With DD-RSH-CAM, we obtain for V_O in C20H14O2 [No. 2] (remark: further charges may be stable) a (+/0) donor level above the valence band of 1.83 eV and a (+/0) donor level below the conduction band of 3.12 eV.

Calculations on V_Cl in C16H13ClO2S [No. 2] with DD-RSH-CAM yield a (0/−) acceptor level above the valence band of 4.09 eV and a (0/−) acceptor level below the conduction band of 0.62 eV.

With r2SCAN, we obtain for the Al_Zn–V_Se complex in SeZn a (3+/+) transition level above the valence band of 0.41 eV.

Calculations on Cl on Se's site in Ge4Se9 [Pca21] (site 4a at 0.15 0.34 0.48) with HSE06 (remark: further charges may be stable) yield a (+/−) transition level above the valence band of 1.29 eV and a (+/−) transition level below the conduction band of 1.07 eV.

Calculations on C on O's site next to Mg on Si's site in alpha-quartz SiO2 [P3221] with r2SCAN (remark: C_O–Mg_Si(+2) has rearranged away from the named sites; C_O–Mg_Si(+2) may not be converged; C_O–Mg_Si(+1) may not be converged) yield a (2+/+) double donor level above the valence band of 2.14 eV.

Calculations on C_O in Ag6Mo10O33 [No. 2] (Wyckoff 2i, at 0.19 0.18 0.52 in direct coordinates) with HSE06 yield a (2+/+) double donor level above the valence band of 1.75 eV and a (2+/+) double donor level below the conduction band of 1.37 eV.

With r²SCAN with HSE06 band edges, we obtain for In_Ta in double perovskite Ba2InO6Ta (remark: further charges may be stable) a (0/2−) transition level above the valence band of 0.72 eV and a (0/2−) transition level below the conduction band of 5.16 eV.

With r²SCAN with HSE06 band edges, we obtain for N_O in BLa3N2O3 [No. 62] (Wyckoff position 4c at (0.4, 0.25, 0.42)) a (0/−) acceptor level above the valence band of 0.76 eV and a (0/−) acceptor level below the conduction band of 1.39 eV.

Calculations on the B_Si–Y_Hf complex in HfO4Si [No. 141] with HSE06 yield a (0/−) acceptor level above the valence band of 1.55 eV, a (0/−) acceptor level below the conduction band of 5.69 eV, a (−/2−) double acceptor level above the valence band of 1.61 eV and a (−/2−) double acceptor level below the conduction band of 5.63 eV.

With r2SCAN, we obtain for the Al_Si–V_N complex in beta-N4Si3 [No. 176] a (2+/0) transition level above the valence band of 0.29 eV, a (0/−) acceptor level above the valence band of 2.91 eV and a (−/2−) double acceptor level above the valence band of 3.40 eV.

Calculations on N on O's site in ilmenite-type TiSnO3 [R-3] with r²SCAN+rVV10 with HSE06 band edges yield a (0/−) acceptor level above the valence band of 0.01 eV and a (0/−) acceptor level below the conduction band of 1.88 eV.

With HSE06, we obtain for Zn on In's site in In2Se3 [Cc] (site 4a at 0.03 0.26 0.5) (remark: further charges may be stable) a (0/−) acceptor level above the valence band of 0.18 eV and a (0/−) acceptor level below the conduction band of 1.30 eV.

Calculations on C_P in InP with HSE06 yield a (0/−) acceptor level above the valence band of 0.04 eV and a (0/−) acceptor level below the conduction band of 1.37 eV. As measured, InP (F-43m) has a defect level above the valence band of 0.041 eV (for C, acceptor).

With r²SCAN with HSE06 band edges, we obtain for F on O's site in TiSnO4 [Cm] (site 2a at 0.12 0 0.78) (remark: further charges may be stable) a (+/0) donor level above the valence band of 3.12 eV and a (+/0) donor level below the conduction band of 0.56 eV.

Calculations on Si on Ga's site in Cu2GaAlO4 [P-3m1] with DD-RSH-CAM yield a (+/0) donor level above the valence band of 3.60 eV and a (+/0) donor level below the conduction band of 0.09 eV.

Calculations on F_i in AsGa with DD-RSH-CAM yield a (+/−) transition level above the valence band of 0.24 eV and a (+/−) transition level below the conduction band of 1.29 eV.

With HSE06, we obtain for As_Si in Bi2O9Si3 [No. 176] a (+/−) transition level above the valence band of 3.19 eV and a (+/−) transition level below the conduction band of 1.89 eV.

Calculations on S on F's site in Ba3Sc(CO3)F7 [Cmcm] (site 16h at 0.12 0.24 0.5) with HSE06 (remark: further charges may be stable) yield a (3+/2+) triple donor level above the valence band of 1.39 eV, a (3+/2+) triple donor level below the conduction band of 5.75 eV, a (2+/+) double donor level above the valence band of 1.55 eV, a (2+/+) double donor level below the conduction band of 5.60 eV, a (+/0) donor level above the valence band of 2.19 eV and a (+/0) donor level below the conduction band of 4.96 eV.

With r²SCAN with HSE06 band edges, we obtain for F on O's site in ZnC2O4 [P21/c] (site 4e at 0.2 0.2 0.82) (remark: further charges may be stable) a (+/0) donor level above the valence band of 3.24 eV, a (+/0) donor level below the conduction band of 1.94 eV, a (0/−) acceptor level above the valence band of 4.09 eV and a (0/−) acceptor level below the conduction band of 1.09 eV.

With r²SCAN+rVV10 with HSE06 band edges, we obtain for Mg_i in MgSb2Sr2 [No. 36] (remark: further charges may be stable) a (2+/+) double donor level above the valence band of 1.28 eV, a (2+/+) double donor level below the conduction band of 0.08 eV, a (+/0) donor level above the valence band of 1.34 eV and a (+/0) donor level below the conduction band of 0.02 eV.

With r²SCAN with HSE06 band edges, we obtain for Se_Si in AgLa3Se7Si [No. 173] a (−/2−) double acceptor level above the valence band of 1.58 eV and a (−/2−) double acceptor level below the conduction band of 0.78 eV.

With r²SCAN with HSE06 band edges, we obtain for Er on Ti's site in baddeleyite-type TiO2 [P21/c] (remark: 4f levels left out) a (0/−) acceptor level above the valence band of 0.42 eV and a (0/−) acceptor level below the conduction band of 3.41 eV.

With HSE06, we obtain for Cl_O in AlGaO3 [No. 33] (Wyck. 4a, frac. coords. 0.03 0.34 0.06) (remark: further charges may be stable) a (+/0) donor level above the valence band of 5.26 eV and a (+/0) donor level below the conduction band of 0.02 eV.

Calculations on Mg_Cu in AlCuS2 [No. 115] with HSE06 (remark: further charges may be stable) yield a (+/−) transition level above the valence band of 2.64 eV and a (+/−) transition level below the conduction band of 0.12 eV.

With HSE06, we obtain for O_As in As4Mg5Rb2 [No. 63] (Wyckoff position 8f (0, 0.27, 0.1)) a (+/0) donor level above the valence band of 1.52 eV, a (+/0) donor level below the conduction band of 0.58 eV, a (0/−) acceptor level above the valence band of 1.97 eV and a (0/−) acceptor level below the conduction band of 0.13 eV.

Calculations on Ag_i in alpha-AgI3O8 with r²SCAN with HSE06 band edges yield a (+/−) transition level above the valence band of 2.06 eV and a (+/−) transition level below the conduction band of 1.67 eV.

Calculations on In_Cd in CdHg2MgTe4 [No. 121] with r²SCAN+rVV10 with HSE06 band edges yield a (+/0) donor level above the valence band of 1.11 eV and a (+/0) donor level below the conduction band of 0.01 eV.

With DD-RSH-CAM, we obtain for Pb on Bi's site in Bi14O16(SeO4)5 [C2] (site 4c at 0.24 0 0.82) a (3+/2+) triple donor level above the valence band of 0.84 eV, a (3+/2+) triple donor level below the conduction band of 3.90 eV, a (2+/−) transition level above the valence band of 1.72 eV and a (2+/−) transition level below the conduction band of 3.02 eV.

With r²SCAN+rVV10 with HSE06 band edges, we obtain for H_i in BiS3Sc [No. 11] a (+/−) transition level above the valence band of 1.48 eV and a (+/−) transition level below the conduction band of 0.33 eV.

Calculations on N_O in MgN5O2P3Sr [No. 14] (Wyckoff position 4e at (0.21, 0.09, 0.13)) with r²SCAN with HSE06 band edges yield a (0/−) acceptor level above the valence band of 1.11 eV and a (0/−) acceptor level below the conduction band of 4.51 eV.

With HSE06, we obtain for Sn on In's site in InGa3N4 [P3m1] a (+/0) donor level above the valence band of 1.84 eV and a (+/0) donor level below the conduction band of 0.02 eV.

Calculations on Ho_La in monoclinic La2O7Ti2 (Wyck. 2a, frac. coords. 0.28 0.1 0.61) with HSE06 (remark: 4f levels left out) yield a (0/−) acceptor level above the valence band of 4.07 eV and a (0/−) acceptor level below the conduction band of 0.49 eV.